First-principles data

With RPBE at r²SCAN's lattice, we obtain for a nitrogen substitutional on oxygen neighboring a fluorine substitutional on oxygen (N_O–F_O) in cubic Y₂O₃ (defect charge 0, C1 point symmetry) a mean distance from N to 4 Y neighbours (for the defect's N) of 2.240 Å and a mean distance from F to 2 Y neighbours (for the defect's F) of 2.342 Å.